Computed values

According to PBEsol, Ti_Pd^× (site 1 of 4) in Mg2TiPd9 (P4/mmm) (48-atom simulation cell, with respect to the elemental phases) (remark: doubtful) has a formation energy of -0.70 eV.

At the r2SCAN level, V_Ir^× (next to 4 Ir and 6 Zn) in SrIr5Zn7 (C2) (26-atom simulation cell, with respect to the elemental phases) shows a formation energy of 1.28 eV.

According to r2SCAN+D3(BJ)-ATM, Ge_N in Na5MoNO4 (Cmcm) (site fraction 1/4) has a substitution energy of 3.30 eV.

According to PET-OMat-S (machine-learned potential), a (001) slab of Mg2Zr2Zn (I4/mmm) (10.3 Å thin film) has a surface energy σ of 0.69 J m-2.